DFT results

r²SCAN predicts that hole self-trapping in ordered In0.5Al0.5P (I-42d) (remark: no self-trapped carrier was found) has an energy gain of the trapped state over the delocalized state of 0.00 eV.
r²SCAN gives hole self-trapping in Y2S3 (Pnma) (remark: no self-trapped carrier was found) an energy gain of the trapped state over the delocalized state of 0.00 eV.
r2SCAN+rVV10 gives an electron trapped by its own lattice distortion in C22H34Cu2I2O4S4 (C2/m) an energy gain of the trapped state over the delocalized state of 0.48 eV, a depth of the level below the bottom of the conduction band of 1.83 eV and a distortion energy E_dist of 1.35 eV.
r²SCAN gives a self-trapped hole in In2O(PO4) (P-1) an energy gain of the trapped state over the delocalized state of 0.92 eV, an Et − Ev of 2.04 eV, a distortion energy E_dist of 1.12 eV and a hopping activation energy Ea of 0.40 eV.
r²SCAN gives hole self-trapping in MgCaGe (Pnma) (remark: no self-trapped carrier was found) an energy gain of the trapped state over the delocalized state of 0.00 eV.
r2SCAN+rVV10 predicts that an electron trapped by its own lattice distortion in HTeO3 (Pna2_1) has an energy gain of the trapped state over the delocalized state of 0.92 eV, a depth of the level below the bottom of the conduction band of 2.21 eV, a distortion energy E_dist of 1.29 eV and a hopping activation energy Ea of 0.26 eV.
r²SCAN gives an electron trapped by its own lattice distortion in PdLaSbO6 (P312) an energy gain of the trapped state over the delocalized state of 0.79 eV, a depth of the level below the bottom of the conduction band of 1.81 eV, a distortion energy E_dist of 1.02 eV and a hopping activation energy Ea of 0.36 eV.
r2SCAN+rVV10 gives hole self-trapping in Sc2NdNa3Te6 (C2/m) (remark: no self-trapped carrier was found) an energy gain of the trapped state over the delocalized state of 0.00 eV.
r2SCAN+rVV10 predicts that a self-trapped hole in LiNb6Cl19 (Pmma) has an energy gain of the trapped state over the delocalized state of 0.13 eV, an Et − Ev of 0.47 eV and a distortion energy E_dist of 0.34 eV.
r²SCAN predicts that hole self-trapping in ScCuS2 (P3m1) (remark: no self-trapped carrier was found) has an energy gain of the trapped state over the delocalized state of 0.00 eV.
r²SCAN gives hole self-trapping in Al4Ba3O9 (P-1) an energy gain of the trapped state over the delocalized state of 0.79 eV, an Et − Ev of 1.98 eV, a distortion energy E_dist of 1.19 eV and a hopping activation energy Ea of 0.36 eV.
r²SCAN gives hole self-trapping in CdAsP (I2_12_12_1) (remark: no self-trapped carrier was found) an energy gain of the trapped state over the delocalized state of 0.00 eV.
r²SCAN gives an electron trapped by its own lattice distortion in antifluorite Be2C (remark: no self-trapped carrier was found) an energy gain of the trapped state over the delocalized state of 0.00 eV.
r²SCAN gives an electron trapped by its own lattice distortion in ordered CuGa0.5Al0.5O2 (P-3m1) (remark: no self-trapped carrier was found) an energy gain of the trapped state over the delocalized state of 0.00 eV.
r²SCAN gives a self-trapped hole in CaSb10O10S6 (C2/c) (remark: The perfect crystal gains by a distortion that a defect or a carrier set off in another calculation, so it is probably unstable at 0 K, and these numbers are for the undistorted form) an energy gain of the trapped state over the delocalized state of 0.12 eV, an Et − Ev of 0.82 eV, a distortion energy E_dist of 0.70 eV and a hopping activation energy Ea of 0.12 eV.
r²SCAN gives a self-trapped hole in Ra2B5O9I (Pnn2) an energy gain of the trapped state over the delocalized state of 0.87 eV, an Et − Ev of 2.19 eV, a distortion energy E_dist of 1.32 eV and a hopping activation energy Ea of 0.41 eV.